First-principles data

MS0 run on Ag5F4I in I4/m finished: calculated direct gap E_g,dir = 0.848 eV
PBE+U run on monoclinic BiCr₇O₁₂ in C2/m, monoclinic finished: max. atomic spin moment m_s = 3.060 μB
rMS-RPBEl run on monoclinic HfSn₂PtS₈ in C2/m, monoclinic finished: atomic volume = 23.5 A^3/atom
LDA run on orthorhombic RuPt₄NiAl₄ in Amm2, orthorhombic finished: average DOS within approximately ±0.2 eV of the Fermi level = 0.511 states/eV per atom, max. atomic spin moment m_s = 0.000 μB
PET-OMat-S+D3(BJ) (machine-learned potential) run on orpiment (arsenious sulfide), (010) in-plane biaxial strain of +2% finished: E_strained − E_unstrained = 4.567 meV atom⁻¹, mean in-plane normal stress in the tension-positive convention = 1.573 GPa
r2SCAN run on trigonal CaBeSbH in P3m1, trigonal finished: Debye temperature from elastic constants = 409.1 K
r2SCAN run on trigonal Mn₂Pd₅Co in P3m1, trigonal finished: ΔH_f = -0.16 eV per atom
SevenNet-0 (machine-learned potential) run on trigonal Sc₆Sn₂S in P3̄m1, trigonal finished: lowest optical-branch frequency at the BZ center (negative for an imaginary mode) = -46.62 cm-1
r2SCAN run on trigonal RbAgRuCl₆ in P312, trigonal finished: net spin moment = 0.22 μB/atom
PET-OMat-S (machine-learned potential) run on ScC2 in C2/m finished: modulus of rigidity (Hill average) = 55.03 GPa, VRH-averaged elastic modulus E = 138.9 GPa, Voigt-Reuss-Hill Poisson ratio ν_VRH = 0.262, speed of sound (longitudinal, polycrystalline) = 7.175 km s⁻¹, v_t (polycrystal) = 4.074 km s⁻¹, Debye temperature from elastic constants = 597.1 K
PBEsol0 run on monoclinic AuBiTe in C2/c, monoclinic, (001) in-plane biaxial strain of +1.6% finished: atomic volume = 28.7 A^3/atom
PBEsol run on monoclinic Sr₂WTiO₆ in C2/m, monoclinic finished: calculated VBM–CBM gap = 0.00 eV